First-principles data

Calculations on tetragonal LaYAl$_2$O$_6$ (space group I$\bar{4}$2m, tetragonal) (under uniaxial strain of +0.8% in the [100] direction) with PBEsol yield a lattice parameter c of 7.519 angstrom, a crystallographic density D$_x$ of 5.994 g/cm^3, an average distance from each atom to its closest neighbor of 1.992 angstrom, a shortest Y nearest-neighbour distance of 2.328 angstrom, a maximum first-shell bond length around yttrium of 2.650 angstrom and an average lateral strain of -0.174 %. Calculations on tetragonal La$_2$Pt$_3$Pd$_3$ (space group P$\bar{4}$m2, tetragonal) ((100) biaxial strain, ε = +1%) with LDA yield a lattice parameter c of 8.315 angstrom, a crystallographic density D$_x$ of 13.81 g/cm^3, an average distance from each atom to its closest neighbor of 2.914 angstrom, a shortest Pt nearest-neighbour distance of 2.912 angstrom, a maximum first-shell bond length around platinum of 2.954 angstrom and a strain along the (100) plane normal of -1.232 %. Calculations on Hf2ZrTiN4 (space group R3m) (+0.5% uniaxial strain along [11-20]) with PBEsol yield a lattice parameter c of 30.68 angstrom, a crystallographic density D$_x$ of 10.41 g/cm^3, an average distance from each atom to its closest neighbor of 2.202 angstrom, a shortest Zr nearest-neighbour distance of 2.249 angstrom, a maximum first-shell bond length around zirconium of 2.282 angstrom and an average lateral strain of -0.135 %. With PBE, we obtain for rhombohedral Al4C3 (space group R-3m) (+2.4% biaxial strain in the (11-20) plane) a lattice parameter c of 25.72 angstrom, a crystallographic density D$_x$ of 2.827 g/cm^3, an average distance from each atom to its closest neighbor of 1.997 angstrom, a shortest Al nearest-neighbour distance of 1.963 angstrom, a maximum first-shell bond length around aluminum of 2.244 angstrom and a strain along the (11$\bar{2}$0) plane normal of -1.125 %. In the lab, unstrained Al4C3 (D7_1 type, R-3m) shows a = 3.33, c = 24.98 Å. In the lab, unstrained Al4C3 (R-3m) shows a density of 2.99 g/cm³ (specific gravity). With PBE, we obtain for 10H-zinc(II) sulfide ((10$\bar{1}$0) biaxial strain, ε = -1.5%) a lattice parameter c of 30.98 angstrom, a crystallographic density D$_x$ of 4.081 g/cm^3, an average distance from each atom to its closest neighbor of 2.338 angstrom, a shortest Zn nearest-neighbour distance of 2.337 angstrom, a maximum first-shell bond length around zinc of 2.354 angstrom and a strain along the (10$\bar{1}$0) plane normal of 1.190 %. Measurements on unstrained ZnS (phase not stated) find a density of 4100 kg/m³ (Ag-activated scintillator). Measurements on unstrained ZnS (wurtzite 10H, P63mc) find a = 3.824, c = 31.2 Å. Calculations on rhombohedral ordered Si$_{0.5}$Ge$_{0.25}$Sn$_{0.25}$ (space group R3m, rhombohedral) ((10$\bar{1}$0) biaxial strain, ε = +1.5%) with PBE yield a lattice parameter c of 20.64 angstrom, a crystallographic density D$_x$ of 4.055 g/cm^3, an average distance from each atom to its closest neighbor of 2.491 angstrom, a shortest Ge nearest-neighbour distance of 2.446 angstrom, a maximum first-shell bond length around germanium of 2.607 angstrom and a strain along the (10$\bar{1}$0) plane normal of -0.901 %. Calculations on tetragonal Pt$_2$CuIn (space group P4/mmm, tetragonal) (under uniaxial strain of +2% in the [100] direction) with PBE yield a lattice parameter c of 3.801 angstrom, a crystallographic density D$_x$ of 14.80 g/cm^3, an average distance from each atom to its closest neighbor of 2.775 angstrom, a shortest Pt nearest-neighbour distance of 2.775 angstrom, a maximum first-shell bond length around platinum of 2.898 angstrom and an average lateral strain of -0.721 %. Calculations on HfW2MoN4 (space group P-3m1) (+3% biaxial strain in the (10-10) plane) with r²SCAN yield a lattice parameter c of 11.95 angstrom, a crystallographic density D$_x$ of 13.35 g/cm^3, an average distance from each atom to its closest neighbor of 2.219 angstrom, a shortest Hf nearest-neighbour distance of 2.294 angstrom, a maximum first-shell bond length around hafnium of 2.317 angstrom and a strain along the (10$\bar{1}$0) plane normal of -2.055 %. With PBE, we obtain for orthorhombic CaPbTi$_2$O$_6$ (space group Amm2, orthorhombic) (remark: doubtful) a lattice parameter c of 9.263 angstrom. With PBE, we obtain for rutile titania (space group P4$_2$/mnm, tetragonal) ((100) biaxial strain, ε = +1.5%) a lattice parameter c of 3.008 angstrom, a crystallographic density D$_x$ of 4.103 g/cm^3, an average distance from each atom to its closest neighbor of 1.972 angstrom, a shortest O nearest-neighbour distance of 1.972 angstrom, a maximum first-shell bond length around oxygen of 2.005 angstrom and a strain along the (100) plane normal of -1.814 %. Experimentally, unstrained TiO2 (rutile, P42/mnm) has a = 4.58, c = 2.95 Å and a density of 4.24 g/cm³ (specific gravity). Calculations on tetragonal Sn$_2$FeNbO$_6$ (space group P4/mmm, tetragonal) (under 6 GPa) with PBEsol (remark: doubtful) yield a lattice parameter c of 7.680 angstrom, an average distance from each atom to its closest neighbor of 2.047 angstrom, a shortest Fe nearest-neighbour distance of 1.877 angstrom and a relative volume change of -3.259 %. With PBE, we obtain for tetragonal Pb$_2$SnTiO$_6$ (space group I4/m, tetragonal) ((100) biaxial strain, ε = -2%) a lattice parameter c of 8.001 angstrom, a crystallographic density D$_x$ of 8.697 g/cm^3, an average distance from each atom to its closest neighbor of 2.103 angstrom, a shortest Sn nearest-neighbour distance of 2.052 angstrom, a maximum first-shell bond length around tin of 2.086 angstrom and a strain along the (100) plane normal of 1.802 %. With PBEsol, we obtain for tetragonal ordered Ta$_{0.5}$Nb$_{0.5}$Co$_3$ (space group P4/mmm, tetragonal) (under uniaxial strain of +2% in the [100] direction) a lattice parameter c of 7.126 angstrom, a crystallographic density D$_x$ of 11.22 g/cm^3, an average distance from each atom to its closest neighbor of 2.519 angstrom, a shortest Ta nearest-neighbour distance of 2.522 angstrom, a maximum first-shell bond length around tantalum of 2.554 angstrom and an average lateral strain of -0.614 %. With PBE, we obtain for NbMn$_2$ Laves phase (under uniaxial strain of -1.5% in the [11$\bar{2}$0] direction) a lattice parameter c of 7.919 angstrom, a crystallographic density D$_x$ of 8.563 g/cm^3, an average distance from each atom to its closest neighbor of 2.493 angstrom, a shortest Mn nearest-neighbour distance of 2.297 angstrom, a maximum first-shell bond length around manganese of 2.473 angstrom and an average lateral strain of 0.542 %. Measurements on unstrained NbMn2 (C14, P63/mmc) find a = 4.89, c = 8 Å (powder, second phase present, XRD Rietveld). Calculations on Sr2ZrNbO6 (space group I4/m) (-2.4% biaxial strain in the (100) plane) with PBE yield a lattice parameter c of 8.087 angstrom, a crystallographic density D$_x$ of 5.648 g/cm^3, an average distance from each atom to its closest neighbor of 2.137 angstrom, a shortest O nearest-neighbour distance of 1.989 angstrom, a maximum first-shell bond length around oxygen of 2.107 angstrom and a strain along the (100) plane normal of 2.107 %. Calculations on NaBiTiSnO6 (space group R3) (-2% uniaxial strain along [11-20]) with PBEsol yield a lattice parameter c of 13.95 angstrom, a crystallographic density D$_x$ of 6.752 g/cm^3, an average distance from each atom to its closest neighbor of 2.042 angstrom, a shortest Sn nearest-neighbour distance of 2.020 angstrom, a maximum first-shell bond length around tin of 2.130 angstrom and an average lateral strain of 0.717 %.